Calculated properties

formula & space group & method & ⟨d⟩ from the Au site to its 12 NNs [angstrom] \\
\hline
monoclinic MoAu$_2$ & C2/c, monoclinic & PBEsol & 2.846 \\
monoclinic TaNbPt$_2$Au$_8$ & C2/m, monoclinic & r2SCAN & 2.909 \\